Formula, Symmetry, System, Functional, Remark, Result, expt.
Ba2IrCu, R3m, under an applied pressure of 0.5 GPa, HSE03+SOC, -, V/N 34.7 Å³/atom, -
Ba4Ge3O10, I4/mmm, +0.75% [110] uniaxial strain, HSE06, without LO-TO splitting, highest Γ-point phonon frequency 630 1/cm, -
ZnTiO3 (zinc metatitanate), Cmc2_1, +1.5% [010] uniaxial strain, DD-RSH-CAM, -, calculated minimum direct band gap 5.252 eV, unstrained ZnTiO3 (R-3): band gap 3.1 eV
Sc2SiS, R-3m, -, PET-OMAD-S (machine-learned potential), -, V/N 18.4 Å³/atom, -
Cs2Y2S3Te, P3m1, -, PBEsol, -, ε(0) 13.2, -
Pb2Si3, R-3m, -, LDA, -, stiffness matrix element C33 125.9 GPa; stiffness matrix element C44 33.47 GPa; polycrystalline Poisson's ratio ν (Hill average) 0.243; longitudinal sound velocity vl (polycrystalline) 4.149 km s⁻¹; vt (polycrystal) 2.416 km s⁻¹; Debye characteristic temperature from elastic data 269.9 K, -
MnPt3, Pm-3m, at the lattice parameters of MnFe3, LDA+SOC, -, "near-Fermi-level density of states (DOS, window half-width ≈ 0.2 eV) 0.862 states/eV per atom; max. atomic spin moment ms 3.220 μ_B; largest absolute orbital contribution to an atom's magnetic moment 0.049 μ_B", "unstrained MnPt3 (Cu3Au type, Pm-3m): ordered moment 3.6 μB (for Mn, 77 K, neutron diffraction and magnetization)"
LaAlF6, R-3, -, PBEsol, doubtful, ρ 3.359 g/cm³; unit-cell parameter a 5.790 Å; unit-cell parameter c 14.30 Å, -
CsNO3 (cesium nitrate), R3m, -, MACE-MPA-0 (machine-learned potential), without LO-TO splitting, highest Γ-point phonon frequency 1311 1/cm, -
NaLiCdO2, P3m1, biaxially strained by -1.5% in the (11-20) plane, TM, -, "strain-induced change in total energy 2.708 meV atom⁻¹; average in-plane normal stress (+ tensile, − compressive) -2.265 GPa", -
TlIn3H4Se4, P1, -, PBEsol, -, calculated minimum direct band gap 1.016 eV, -
PdNiGe2Si2, R-3m, on the lattice of CoNiGe2Si2, r2SCAN, -, "near-Fermi-level density of states (DOS, window half-width ≈ 0.2 eV) 0.300 states/eV per atom", -
Mg3PtPd2, P4/mmm, -, MACE-MPA-0 (machine-learned potential), doubtful: it relaxed to a cell whose proportions differ from the given one's by over 8%, ΔEf -0.78 eV atom⁻¹, -
Mg3Au2Ag3, P-62m, -, r2SCAN, -, bulk resistivity at room temperature 7.6 uOhm cm, -
Ta2W2MoN5, P3m1, +2.4% [0001] uniaxial strain, r2SCAN, -, "near-Fermi-level density of states (DOS, window half-width ≈ 0.2 eV) 0.420 states/eV per atom; strain-induced change in total energy 9.878 meV atom⁻¹; tension-positive uniaxial stress 13.29 GPa", -
MgLa2Zn, Fm-3m, -, MACE-MPA-0 (machine-learned potential), -, V/N 28.9 Å³/atom, -
LuHfN, P-6m2, at the lattice parameters of ScHfN, SevenNet-l3i5 (machine-learned potential), without LO-TO splitting, highest Γ-point phonon frequency 395 1/cm, -
Pb3Ge11, R3m, -, r2SCAN, without LO-TO splitting, highest Γ-point phonon frequency 270 1/cm, -
WO3 (tungsten(VI) oxide), P-42_1m, biaxially strained by +1.5% in the (001) plane, HSE06, -, lowest zone-centre optic mode frequency (negative when imaginary) 60.59 1/cm, -
CaCo2SiGa, I4mm, at the lattice parameters of CaCo2SiSb, HISS, -, "near-Fermi-level density of states (DOS, window half-width ≈ 0.2 eV) 0.280 states/eV per atom", -
PbSn2ZnS4, Cm, biaxially strained by -3% in the (100) plane, HSE06, -, calculated energy gap 1.26 eV, -
Mg3BN3, P63/mmc, -1.5% biaxial strain in the (0001) plane, PBEsol, -, calculated minimum direct band gap 1.458 eV, -
NaSe (sodium diselenide), P6_3/mmc, -, HSE06, -, V/N 25.7 Å³/atom, -
SnSi7C8, F-43m, -, r2SCAN, without LO-TO splitting, highest Γ-point phonon frequency 857 1/cm, -